Computed values

Q: What does r2SCAN+rVV10 give for C₁₁H₁₅NO₂ (space group P2₁)?
A: The energy separation between the two highest valence bands is 0.00 eV.

Task: estimate the r²SCAN result for LiBaAcO3 (space group Cmcm).
Answer: density of states effective mass for electrons 0.65 m0, effective density of states at the conduction band edge at room temperature 1.3e+19 cm⁻³, energy of the next conduction band above the lowest one 0.67 eV, hole effective mass mh* 2.7 m0, m*_DOS,h 6.5 m0 and effective valence band density of states (300 K) 4.1e+20 cm⁻³

Task: estimate the r2SCAN+U+rVV10 shifted to the HSE06 gap result for Mn(SO4)2 (space group C2/m).
Answer: n (E ∥ b, λ = 589 nm) 1.71, RI at 589 nm (vibration direction 30° from a) 2.20 and n(589 nm) at 38° from c 2.33

Task: estimate the r²SCAN result for SrAu10Bi (space group Pmmm).
Answer: first-neighbor distance r(Au–Au) 2.78 angstrom, closest Au–Bi contact distance 3.17 angstrom and closest Sr–Au contact distance 3.30 angstrom

Task: estimate the r²SCAN result for Mg₂HfNbN₄ (space group P2/m).
Answer: hafnium 5d occupation number per atom 2.1, occupied Hf 5d band centre relative to EF -5.13 eV, niobium 4d occupation number per atom 3.1, occupied Nb 4d band centre relative to EF -4.78 eV, nitrogen 2p occupation number per atom 4.4 and occupied N 2p band centre relative to EF -4.55 eV

Task: estimate the r²SCAN result for Li₂TaVS₄ (space group P6̄m2).
Answer: average volume per atom 15 Å3/atom

Q: What does r²SCAN give for NaBiSi₂O₆ (space group C2/c)?
A: The bismuth 6s occupation number per atom is 1.7, the normalized first moment of the occupied Bi 6s projected density of states about the VBM is -7.84 eV, the bismuth 6p occupation number per atom is 1.3, the normalized first moment of the occupied Bi 6p projected density of states about the VBM is -3.79 eV, the silicon 3p occupation number per atom is 0.9 and the normalized first moment of the occupied Si 3p projected density of states about the VBM is -4.71 eV.

Q: What does r²SCAN give for Ag₂MgPdF₆ (space group C2/m) (remark: elastically unstable)?
A: The elastic stiffness constant C46 is -2.9 GPa.

Task: estimate the r²SCAN result for La₂Ag₅Al₅ (space group Pmmm).
Answer: Bader volume averaged over La sites 22.9 Å³, Bader volume averaged over Ag sites 22.8 Å³ and Bader volume averaged over Al sites 16.0 Å³

Task: estimate the r2SCAN+U result for LaCuF₅ (space group C2/c).
Answer: fluorine 2p occupation number per atom 5.6 and normalized first moment of the occupied F 2p projected density of states about the VBM -2.69 eV

Task: estimate the r²SCAN result for Ca₂Mg₂GeSi (space group P6̄m2).
Answer: EFG tensor eigenvalue Vzz for Ca -0.12 ×10²¹ V/m², quadrupole asymmetry parameter for calcium 0.00, Ca quadrupolar coupling constant CQ (absolute value) 0.123 MHz, highest pure quadrupole resonance frequency of calcium 0.026 MHz, EFG tensor eigenvalue Vzz for Ge 3.55 ×10²¹ V/m² and quadrupole asymmetry parameter for germanium 0.00

Q: What does r2SCAN+rVV10 give for Ca3Ga2Bi4 (space group C2/c)?
A: The plasma energy is 0.28 eV, the √⟨v_F²⟩ is 2.17 ×10⁵ m/s, the ωp,min is 0.20 eV and the plasma frequency along the direction where it is highest is 0.36 eV.

Q: What does HSE give for Ti9Te16 (space group P2/m)?
A: The theoretical bandgap is 0.0 eV.

Q: What does r²SCAN give for Pd₅Si (space group C2/m)?
A: The elastic stiffness constant C11 is 276 GPa, the elastic stiffness constant C12 is 126 GPa, the elastic stiffness constant C13 is 124 GPa, the elastic stiffness constant C22 is 246 GPa, the elastic stiffness constant C23 is 156 GPa and the elastic stiffness constant C33 is 236 GPa.

Task: estimate the r²SCAN result for Ti3CuGa2 (space group Cmmm).
Answer: elastic stiffness constant C11 179 GPa, elastic stiffness constant C12 88.0 GPa, elastic stiffness constant C13 109 GPa, elastic stiffness constant C22 179 GPa, elastic stiffness constant C23 106 GPa and elastic stiffness constant C33 169 GPa

Task: estimate the r²SCAN result for Ti₃C₂P (space group P6₃/mmc).
Answer: ⟨ε2^inter⟩ (800–2500 nm) 19